PET-MAD-S 1.6 (machine-learned potential) predicts that M'-YTaO₄ has a mean lattice thermal conductivity at 300 K of 6.763 W/(m K) and a mean lattice thermal conductivity at 300 K with a single isotope of each element of 6.766 W/(m K).
PET-OMat-S (machine-learned potential) gives ScAgCuIn in F4̄3m (remark: without LO-TO splitting) a highest zone-center phonon of 200 cm⁻¹.
GW (G₀W₀@r2SCAN) gives Zn₄SeS₂Te in Cm a calculated band gap of 2.01 eV.
DFT-PBEsol predicts that Ni₂AuIn in P4/mmm has a bulk modulus of 171 GPa.
PET-OMat-S (machine-learned potential) predicts that GeSi₈C in R3m (+0.5% biaxial strain in the (10-10) plane) has a volume of 18.8 Å³ per atom.
PET-MAD-S 1.6 (machine-learned potential) gives Ru₂Al₃ in I4/mmm (-4.5% biaxial strain in the (110) plane) an energy relative to the unstrained cell of 74.99 meV/atom and a mean in-plane stress, positive in tension of -21.61 GPa.
HSE06+D3(BJ) gives In₂Ga₆Se₇S in P3m1 (+0.5% biaxial strain in the (0001) plane) a calculated smallest direct gap of 1.441 eV, an energy relative to the unstrained cell of 0.447 meV/atom and a mean in-plane stress, positive in tension of 0.580 GPa.
RS-DDH predicts that Sr₃PtO₄ in I4/mmm (on the lattice of Ba3PtO4) has a calculated smallest direct gap of 4.040 eV.
DFT-PBEsol predicts that Cs₂OsO₂F₄ in C2/m (+2.4% uniaxial strain along [001], other dimensions held) has a lowest optical phonon at the zone centre (negative if imaginary) of 46.68 cm⁻¹.
DFT-PBEsol predicts that La4IrIn3 in Pmm2 has a formation energy of -0.48 eV per atom.
DFT-r2SCAN gives La₂Co₄Si₃Ge in Amm2 a density of states within about 0.4 eV of the Fermi level of 0.693 states/eV per atom, a highest zone-centre vibration of the computed cell of 382.0 cm⁻¹ and an energy of mixing from LaCo2Ge2 and LaCo2Si2 in the I4/mmm structure of -0.871 meV/atom.
vdW-DF3-opt2 gives K₂Cd₂F₄BrCl in I4mm a formation energy of -2.19 eV per atom.
SevenNet-0+D3(BJ) (machine-learned potential) gives ThSeF₂ in Pmmn (on the lattice of ThSF2) (remark: without LO-TO splitting) a highest zone-center phonon of 404 cm⁻¹.
PET-OMat-S+D3(BJ) (machine-learned potential) gives MgCdZn4Se6 in Pmm2 a bulk modulus of 57 GPa.
DFT-PBEsol gives Y3Tl3S3TeSe2 in Cm a bulk modulus of 44 GPa.
SevenNet-l3i5 (machine-learned potential) gives CdSbP in I2₁2₁2₁ a formation energy of -0.03 eV per atom.
AM05 gives beta1-Cu₃Al (+2% uniaxial strain along [001]) a lowest optical phonon at the zone centre (negative if imaginary) of 161.6 cm⁻¹.
r2SCAN+D3(BJ) gives Nb₂CSe₂ in C2/m a lattice constant a of 5.753 Å, a lattice constant b of 3.320 Å, a lattice constant c of 9.267 Å, a density of 6.825 g/cm³, a mean distance to the nearest neighbour of 2.391 Å and a mean distance from Nb to its 3 nearest neighbours of 2.241 Å.
vdW-DF3-opt2 predicts that SrZn₂In in F4̄3m has a lowest optical phonon at the zone centre (negative if imaginary) of 71.85 cm⁻¹.
revTPSS gives Mg₅Pd in P6̄2m a volume of 19.4 Å³ per atom.
DFT-r2SCAN predicts that Li₂MgGeTe₄ in I4̄ (+2% biaxial strain in the (001) plane, other dimensions held) has a calculated smallest direct gap of 1.639 eV.
HSE03 gives SrH₂PbO₂BrCl in Cm a bulk modulus of 24 GPa.
PET-OMat-S (machine-learned potential) predicts that Ga₅N₃P₂ in R3m has an elastic constant C44 of 54.29 GPa, a Poisson's ratio (Hill average) of 0.264, a Vickers hardness (empirical estimate) of 9.065 GPa, a longitudinal speed of sound in a polycrystal of 6.130 km/s, a transverse speed of sound in a polycrystal of 3.473 km/s and an elastic Debye temperature of 465.2 K.
DFT-r2SCAN predicts that TiSi4C5 in I-4 (+2.4% biaxial strain in the (001) plane) has a volume of 11.2 Å³ per atom.